barium nickel silicide (Ba2NiSi3) (space group P-62m, no. 189); DFT (r2SCAN); phonon energy at 50% accumulation of the 77 K electrical resistivity 9.5 meV
scandium telluride (ScTe) (space group P63/mmc, no. 194); PBEsol + SOC; phonon energy at 50% accumulation of the 77 K electrical resistivity 11 meV
zirconium zinc carbide (Zr3ZnC) (space group Cmcm, no. 63); DFT (r2SCAN); phonon energy at 50% accumulation of the 77 K electrical resistivity 14 meV
ErPtSn (space group P-62m); DFT (r2SCAN); phonon energy at 50% accumulation of the 77 K electrical resistivity 9.2 meV
Ru2Al3 intermetallic (space group I4/mmm, no. 139); DFT (r2SCAN); phonon energy at 50% accumulation of the 77 K electrical resistivity 18 meV
TaPt2 intermetallic (space group Cmcm, no. 63); PBEsol + SOC; phonon energy at 50% accumulation of the 77 K electrical resistivity 9.7 meV
vanadium ruthenium silicide (V5RuSi2) (space group P-4m2, no. 115); DFT (r2SCAN); phonon energy at 50% accumulation of the 77 K electrical resistivity 27 meV
lanthanum nickel silicide (LaNiSi2) (space group Cmcm, no. 63); DFT (r2SCAN); phonon energy at 50% accumulation of the 77 K electrical resistivity 16 meV
Pt2Te (space group P63/mmc); DFT (r2SCAN); phonon energy at 50% accumulation of the 77 K electrical resistivity 9.5 meV
Ta4CoP (space group P4/mcc); PBEsol + SOC; phonon energy at 50% accumulation of the 77 K electrical resistivity 14 meV
ScTiCu4In2 intermetallic (space group P4/mmm, no. 123); DFT (r2SCAN); phonon energy at 50% accumulation of the 77 K electrical resistivity 10 meV
niobium gallium tin carbide (Nb4GaSnC2) (space group P-6m2, no. 187); DFT (r2SCAN); phonon energy at 50% accumulation of the 77 K electrical resistivity 17 meV
Sb2AsTe (space group R-3m, no. 166); PBEsol + SOC; phonon energy at 50% accumulation of the 77 K electrical resistivity 9.2 meV
scandium zirconium nitride (ScZrN) (space group P-6m2, no. 187); DFT (r2SCAN); phonon energy at 50% accumulation of the 77 K electrical resistivity 8.8 meV
Nb3Ir intermetallic (space group Pm-3n, no. 223); DFT (r2SCAN); phonon energy at 50% accumulation of the 77 K electrical resistivity 17 meV
rock salt LaTe (space group Fm-3m, no. 225); DFT (r2SCAN); phonon energy at 50% accumulation of the 77 K electrical resistivity 8.1 meV